DFT results

Q: What does HSE give for BiScO₄ (space group P2/c, no. 13)?
A: The calculated minimum direct band gap is 2.63 eV.

Q: What does r2SCAN+rVV10 give for GeSiSe₃(201) (space group C2/m, no. 12)?
A: The semilocal IP is 5.68 eV and the electron affinity χ from a semilocal functional is 4.68 eV.